FePt3Ga(010) slab (No. 15), 7.2 Å slab by PBEsol => net spin moment 0.79 μB/atom